1. PdNi2Y5 in #140: DFT-r2SCAN nearest-neighbour Ni–Ni distance 2.62 angstrom, distance between the nearest yttrium and nickel atoms 2.87 angstrom, distance between the nearest yttrium and palladium atoms 3.16 angstrom
2. Ag3TeSe2 in #11: r2SCAN+rVV10 distance between the nearest silver and selenium atoms 2.56 angstrom, distance between the nearest tellurium and selenium atoms 2.69 angstrom, distance between the nearest silver and tellurium atoms 2.74 angstrom
3. Ga4Co5La2 in #69: DFT-r2SCAN distance between the nearest cobalt and gallium atoms 2.38 angstrom, distance between the nearest lanthanum and gallium atoms 3.15 angstrom
4. AlHfIr2 in #123: DFT-r2SCAN distance between the nearest iridium and aluminum atoms 2.62 angstrom, distance between the nearest iridium and hafnium atoms 2.83 angstrom
5. PdIrCa6Sr2 in #225: DFT-r2SCAN distance between the nearest calcium and iridium atoms 2.80 angstrom, distance between the nearest calcium and palladium atoms 2.90 angstrom, distance between the nearest strontium and calcium atoms 4.03 angstrom
6. PtLaO3 in #12: DFT-r2SCAN distance between the nearest platinum and oxygen atoms 2.01 angstrom, distance between the nearest lanthanum and oxygen atoms 2.37 angstrom
7. KZnCrF6 in P-31c: r2SCAN+U distance between the nearest chromium and fluorine atoms 1.92 angstrom, distance between the nearest zinc and fluorine atoms 2.04 angstrom, distance between the nearest potassium and fluorine atoms 2.65 angstrom
8. ZnNiSr in #12: DFT-r2SCAN nearest-neighbour Ni–Ni distance 2.40 angstrom, distance between the nearest nickel and zinc atoms 2.47 angstrom, distance between the nearest strontium and nickel atoms 3.07 angstrom
9. Sr2CaMg2 in P4/mbm: DFT-r2SCAN nearest-neighbour Mg–Mg distance 3.14 angstrom, distance between the nearest calcium and magnesium atoms 3.59 angstrom, distance between the nearest strontium and magnesium atoms 3.61 angstrom
10. ZnIr2Ni in #8: DFT-r2SCAN distance between the nearest nickel and zinc atoms 2.54 angstrom, nearest-neighbour Ir–Ir distance 2.58 angstrom
11. Y7BiP5 in Cmcm: r2SCAN+rVV10 distance between the nearest yttrium and phosphorus atoms 2.69 angstrom, distance between the nearest yttrium and bismuth atoms 3.10 angstrom
12. Y4Sc3 in I4/mmm: DFT-r2SCAN nearest-neighbour Sc–Sc distance 3.23 angstrom, distance between the nearest yttrium and scandium atoms 3.41 angstrom
13. PdRuZr4 in #123: DFT-r2SCAN distance between the nearest zirconium and ruthenium atoms 2.83 angstrom, distance between the nearest zirconium and palladium atoms 2.89 angstrom
14. CoSCl in #12: r2SCAN+rVV10 distance between the nearest cobalt and sulfur atoms 2.18 angstrom, distance between the nearest cobalt and chlorine atoms 2.35 angstrom
15. glycine silver nitrate (C2H5AgN2O5) in #4: r2SCAN+rVV10 distance between the nearest nitrogen and hydrogen atoms 1.03 angstrom, distance between the nearest carbon and hydrogen atoms 1.09 angstrom, distance between the nearest carbon and oxygen atoms 1.25 angstrom, distance between the nearest oxygen and nitrogen atoms 1.25 angstrom, distance between the nearest silver and oxygen atoms 2.23 angstrom
16. K2AgNp2Se6 in P-1: r2SCAN+rVV10 distance between the nearest silver and selenium atoms 2.74 angstrom, distance between the nearest neptunium and selenium atoms 2.78 angstrom, distance between the nearest potassium and selenium atoms 3.23 angstrom
17. NiMoTiHf in #99: DFT-r2SCAN distance between the nearest titanium and molybdenum atoms 2.68 angstrom, distance between the nearest titanium and nickel atoms 2.72 angstrom, distance between the nearest hafnium and nickel atoms 2.74 angstrom
18. IrRh2Mg6 in #164: DFT-r2SCAN distance between the nearest magnesium and iridium atoms 2.54 angstrom, distance between the nearest magnesium and rhodium atoms 2.64 angstrom
19. AlGa6Sc5 in #71: DFT-r2SCAN distance between the nearest scandium and gallium atoms 2.82 angstrom, distance between the nearest scandium and aluminum atoms 2.85 angstrom
20. Al2GaLa2 in #12: DFT-r2SCAN nearest-neighbour Al–Al distance 2.54 angstrom, distance between the nearest gallium and aluminum atoms 2.54 angstrom, distance between the nearest lanthanum and aluminum atoms 3.24 angstrom
21. Rh3LaBP in #63: DFT-r2SCAN distance between the nearest rhodium and boron atoms 2.06 angstrom, distance between the nearest rhodium and phosphorus atoms 2.27 angstrom, distance between the nearest lanthanum and rhodium atoms 2.88 angstrom
22. Li3Y3PuSe8 in R-3m: r2SCAN+rVV10 distance between the nearest plutonium and selenium atoms 2.82 angstrom, distance between the nearest lithium and selenium atoms 2.83 angstrom, distance between the nearest yttrium and selenium atoms 2.85 angstrom
23. Cu2IrO6 in Pnnm: DFT-r2SCAN distance between the nearest copper and oxygen atoms 1.85 angstrom, distance between the nearest iridium and oxygen atoms 1.88 angstrom
24. PbCd3C4O12 in #155: DFT-r2SCAN distance between the nearest carbon and oxygen atoms 1.28 angstrom, distance between the nearest cadmium and oxygen atoms 2.24 angstrom, distance between the nearest lead and oxygen atoms 2.55 angstrom
25. InCuSrS3 in #11: DFT-r2SCAN distance between the nearest copper and sulfur atoms 2.34 angstrom, distance between the nearest indium and sulfur atoms 2.59 angstrom, distance between the nearest strontium and sulfur atoms 3.05 angstrom
26. Ir3MgLa5O16 in #2: DFT-r2SCAN distance between the nearest iridium and oxygen atoms 1.90 angstrom, distance between the nearest magnesium and oxygen atoms 2.04 angstrom, distance between the nearest lanthanum and oxygen atoms 2.39 angstrom
27. GaZn3Au4Ba2 in #115: DFT-r2SCAN distance between the nearest gold and zinc atoms 2.64 angstrom, distance between the nearest gold and gallium atoms 2.66 angstrom, distance between the nearest barium and gold atoms 3.42 angstrom
28. NiRhO4 in Cmmm: r2SCAN+U distance between the nearest rhodium and oxygen atoms 1.88 angstrom, distance between the nearest nickel and oxygen atoms 1.91 angstrom
29. SnFrBr3 in #221: r2SCAN+rVV10 distance between the nearest tin and bromine atoms 2.89 angstrom, distance between the nearest francium and bromine atoms 4.09 angstrom
30. Sn2Cd2KCs3 in #6: DFT-r2SCAN distance between the nearest cadmium and tin atoms 2.77 angstrom, distance between the nearest potassium and tin atoms 3.90 angstrom, distance between the nearest cesium and tin atoms 3.94 angstrom, distance between the nearest cesium and potassium atoms 3.97 angstrom, nearest-neighbour Cs–Cs distance 4.01 angstrom
31. Cd5Rb2As4 in #63: r2SCAN+rVV10 distance between the nearest cadmium and arsenic atoms 2.62 angstrom, distance between the nearest rubidium and arsenic atoms 3.55 angstrom
32. Ti10AlSb5 in I422: DFT-r2SCAN distance between the nearest aluminum and antimony atoms 2.64 angstrom, nearest-neighbour Ti–Ti distance 2.64 angstrom, distance between the nearest titanium and antimony atoms 2.76 angstrom, distance between the nearest titanium and aluminum atoms 2.77 angstrom